SrHfPt (P4/nmm) / DFT-PBEsol / E_form -0.7 eV per atom
ScSr2SbO6 (R-3) / N12 (remark: doubtful: it includes the strain energy of another functional's geometry) / E_form -2.7 eV per atom
W4Si3Ge (C2/m) / OFR2 (remark: doubtful: it includes the strain energy of another functional's geometry) / E_form 0.1 eV per atom
SnAuAs (R3m) / DFT-PBEsol / E_form 0.1 eV per atom